Computed values

Q: What does harmonic transition-state theory on rev-vdW-DF2 give for N2H4* → 2 NH2* on Cl-precovered Mo(321) (7.2 Cl/nm²) (1.11 nm² cell) (remark: this method missed its lab check on clean surfaces' barriers; any barrier to entering the layer is left out)?
A: The log10 of the reactive sticking coefficient at 300 °C, neglecting site blocking by the layer is 0.0.

Task: estimate the harmonic transition-state theory on r2SCAN+rVV10//rev-vdW-DF2 result for HCOOH* dissociating to COOH* + H* on Ru(0001) at 3.1 Me-amd/nm² (1.59 nm² cell, Me-amd: N,N'-dimethylacetamidinate) (remark: the same calculation in rev-vdW-DF2 missed its lab check on clean surfaces' barriers; any barrier to entering the layer is left out).
Answer: log10 of the reactive sticking coefficient at 300 °C, neglecting site blocking by the layer -0.4

Q: What does harmonic transition-state theory on r2SCAN+rVV10//rev-vdW-DF2 give for the reaction HCOOH* → COOH* + H* on Rh(211) precovered with 1.7 (MeCp) per nm² (1.78 nm² cell) (remark: the same calculation in rev-vdW-DF2 missed its lab check on clean surfaces' barriers; the layer has a lower arrangement that the search missed; any barrier to entering the layer is left out; no saddle, as the path falls straight to the products; the slab's lower magnetic state isn't used)?
A: The log10 of the reactive sticking coefficient at 300 °C, neglecting site blocking by the layer is 0.0.

Task: estimate the harmonic transition-state theory on optB88-vdW//rev-vdW-DF2 result for the reaction Ir(cod)(Cp)* → Ir(Cp)* + cod* on Ir(111) precovered with 7.4 O per nm² (1.61 nm² cell, cod: 1,5-cyclooctadiene) (remark: the same calculation in rev-vdW-DF2 missed its lab check on clean surfaces' barriers; any barrier to entering the layer is left out; DFT didn't follow the whole path; may be too fast, as any rise to the separated fragments isn't counted).
Answer: log10 of the reactive sticking coefficient at 300 °C, neglecting site blocking by the layer -1.3